DFT results

According to r2SCAN+rVV10, Ac3SbAsN (P21/c) has a net magnetic moment of 0.0 μB/atom.

According to r2SCAN, Zr8Hf7BiO32 (P-42m) has a net magnetic moment of 0.0 μB/atom.

At the r2SCAN+U+rVV10 level, BC19N4 (Cm) shows a net magnetic moment of 0.0 μB/atom.

At the HSE06 level, V8Lu3PO24 (P1) shows a net magnetic moment of 0.0 μB/atom.

At the r2SCAN level, SnMgAgRbO4 (P21/c) shows a net magnetic moment of 0.0 μB/atom.

According to r2SCAN+rVV10, La32RuTe23 (I-4) has a net magnetic moment of 0.0 μB/atom.

According to r2SCAN, TaTiKO5 (Pnma) has a net magnetic moment of 0.0 μB/atom.

According to HSE06, BaBON (R3c) has a net magnetic moment of 0.0 μB/atom.

At the r2SCAN level, UCaSb2 (R-3m) shows a net magnetic moment of 0.0 μB/atom.

According to r2SCAN, Ag8Pt33Ni18Mg (P-3m1) has a net magnetic moment of 0.0 μB/atom.

At the r2SCAN+rVV10 level, ordered GeSe0.75S0.25 (Pm) shows a net magnetic moment of 0.0 μB/atom.

At the r2SCAN level, Bi15CuTi15MoO56 (P1) shows a net magnetic moment of 0.0 μB/atom.